Computed values

Formula & Space group & Case & Functional & Remark & Result \\
\hline
Mo$_2$SeTe$_3$ & #6 & sheet, 1L nanosheet & r2SCAN+rVV10+SOC & doubtful: it includes the strain energy of another functional's geometry & E$_{form}$ -0.31 eV/atom \\
O$_2$Si & #182 & Cu replacing Si, substituted fraction x = 1/12 & optB88-vdW & - & net spin magnetization integrated over the cell 2.999 μ_B; largest on-site spin moment 1.049 μ_B \\